First-principles data

Within r2SCAN+rVV10, hexagonal ordered Sr0.5Ca0.5As (space group P-62m) is found to have a modulus of rigidity (G) of 29.8 GPa, an elastic modulus of 74.1 GPa, a Poisson's ratio (μ) of 0.24, a mass per unit volume of 4.07 g/cm^3, a bulk modulus (K) of 48.2 GPa and a universal anisotropy index A^U of 0.05. Within r2SCAN meta-GGA, monoclinic Ca3U2PuN6 (space group C2/m) is found to have a density of states at the Fermi energy including spin-orbit interaction of 0.49 per eV per atom.